Computed values

## Sn2SbAuTe5 (space group P3m1)
DFT (PBE) results
remark: doubtful: it includes the strain energy of another functional's geometry
enthalpy of formation: -0.1 eV atom⁻¹